Computed values

Zr2HfN4 (No. 63) by r²SCAN -> electric field gradient V_zz at Hf 39.7 ×10²¹ V/m², (V_xx − V_yy)/V_zz at the Hf site 0.78, magnitude of the Hf quadrupole coupling constant 3232 MHz, highest nuclear quadrupole resonance frequency of hafnium 648 MHz, electric field gradient V_zz at Zr 3.49 ×10²¹ V/m², (V_xx − V_yy)/V_zz at the Zr site 0.25
GaZrSc2N (No. 123) by r²SCAN -> electric field gradient V_zz at Sc -8.24 ×10²¹ V/m², (V_xx − V_yy)/V_zz at the Sc site 0.32, magnitude of the Sc quadrupole coupling constant 43.8 MHz, highest nuclear quadrupole resonance frequency of scandium 9.29 MHz, electric field gradient V_zz at Zr -19.1 ×10²¹ V/m², (V_xx − V_yy)/V_zz at the Zr site 0.00
SnInAgSc (No. 47) by r²SCAN -> electric field gradient V_zz at In 9.54 ×10²¹ V/m², (V_xx − V_yy)/V_zz at the In site 0.77, magnitude of the In quadrupole coupling constant 178 MHz, highest nuclear quadrupole resonance frequency of indium 28.2 MHz, electric field gradient V_zz at Sn 21.5 ×10²¹ V/m², (V_xx − V_yy)/V_zz at the Sn site 0.28
Sr3Ge5 (P-62m) by r²SCAN -> electric field gradient V_zz at Sr 2.23 ×10²¹ V/m², (V_xx − V_yy)/V_zz at the Sr site 0.91, magnitude of the Sr quadrupole coupling constant 16.5 MHz, highest nuclear quadrupole resonance frequency of strontium 2.55 MHz
Ga2Pt9W (No. 123) by r²SCAN -> electric field gradient V_zz at W 3.94 ×10²¹ V/m², (V_xx − V_yy)/V_zz at the W site 0.00, electric field gradient V_zz at Ga 0.76 ×10²¹ V/m², (V_xx − V_yy)/V_zz at the Ga site 0.00, magnitude of the Ga quadrupole coupling constant 3.13 MHz, highest nuclear quadrupole resonance frequency of gallium 1.56 MHz
Y5AgAu2 (I4/mcm) by r²SCAN -> electric field gradient V_zz at Ag 5.09 ×10²¹ V/m², (V_xx − V_yy)/V_zz at the Ag site 0.00
BiLaO3 (No. 15) by r²SCAN -> electric field gradient V_zz at Bi -54.5 ×10²¹ V/m², (V_xx − V_yy)/V_zz at the Bi site 0.48, magnitude of the Bi quadrupole coupling constant 556 MHz, highest nuclear quadrupole resonance frequency of bismuth 91.0 MHz
In5Sn4Bi (P4/mmm) by r²SCAN -> electric field gradient V_zz at Bi -25.2 ×10²¹ V/m², (V_xx − V_yy)/V_zz at the Bi site 0.00, magnitude of the Bi quadrupole coupling constant 257 MHz, highest nuclear quadrupole resonance frequency of bismuth 42.9 MHz
TaSbO4 (No. 52) by r²SCAN -> electric field gradient V_zz at Ta 27.6 ×10²¹ V/m², (V_xx − V_yy)/V_zz at the Ta site 0.26, magnitude of the Ta quadrupole coupling constant 2119 MHz, highest nuclear quadrupole resonance frequency of tantalum 451 MHz, electric field gradient V_zz at Sb -33.7 ×10²¹ V/m², (V_xx − V_yy)/V_zz at the Sb site 0.36
CuTa (No. 59) by r²SCAN -> electric field gradient V_zz at Ta 10.5 ×10²¹ V/m², (V_xx − V_yy)/V_zz at the Ta site 0.84, magnitude of the Ta quadrupole coupling constant 803 MHz, highest nuclear quadrupole resonance frequency of tantalum 159 MHz, electric field gradient V_zz at Cu -2.34 ×10²¹ V/m², (V_xx − V_yy)/V_zz at the Cu site 0.53
Ti4Fe5Al (P4/mmm) by r²SCAN -> electric field gradient V_zz at Al -1.24 ×10²¹ V/m², (V_xx − V_yy)/V_zz at the Al site 0.00, magnitude of the Al quadrupole coupling constant 4.41 MHz, highest nuclear quadrupole resonance frequency of aluminum 1.32 MHz
Zn3Ni2Ca (No. 191) by r²SCAN -> electric field gradient V_zz at Ca 5.18 ×10²¹ V/m², (V_xx − V_yy)/V_zz at the Ca site 0.00, magnitude of the Ca quadrupole coupling constant 5.11 MHz, highest nuclear quadrupole resonance frequency of calcium 1.09 MHz, electric field gradient V_zz at Ni 2.46 ×10²¹ V/m², (V_xx − V_yy)/V_zz at the Ni site 0.00
ZrCs2Sb2 (No. 72) by r2SCAN+rVV10 -> electric field gradient V_zz at Cs -3.62 ×10²¹ V/m², (V_xx − V_yy)/V_zz at the Cs site 0.73, magnitude of the Cs quadrupole coupling constant 0.300 MHz, highest nuclear quadrupole resonance frequency of cesium 0.061 MHz, electric field gradient V_zz at Zr -7.49 ×10²¹ V/m², (V_xx − V_yy)/V_zz at the Zr site 0.04
Ag4Mg (No. 87) by r²SCAN -> electric field gradient V_zz at Mg -0.08 ×10²¹ V/m², (V_xx − V_yy)/V_zz at the Mg site 0.00, magnitude of the Mg quadrupole coupling constant 0.398 MHz, highest nuclear quadrupole resonance frequency of magnesium 0.119 MHz, electric field gradient V_zz at Ag -1.98 ×10²¹ V/m², (V_xx − V_yy)/V_zz at the Ag site 0.86
InSbO4 (No. 14) by r²SCAN -> electric field gradient V_zz at In -6.65 ×10²¹ V/m², (V_xx − V_yy)/V_zz at the In site 0.65, magnitude of the In quadrupole coupling constant 124 MHz, highest nuclear quadrupole resonance frequency of indium 20.0 MHz, electric field gradient V_zz at Sb 6.62 ×10²¹ V/m², (V_xx − V_yy)/V_zz at the Sb site 0.35
RhGaInS4 (No. 74) by r²SCAN -> electric field gradient V_zz at In -3.86 ×10²¹ V/m², (V_xx − V_yy)/V_zz at the In site 0.22, magnitude of the In quadrupole coupling constant 72.0 MHz, highest nuclear quadrupole resonance frequency of indium 12.0 MHz, electric field gradient V_zz at Ga 0.53 ×10²¹ V/m², (V_xx − V_yy)/V_zz at the Ga site 0.53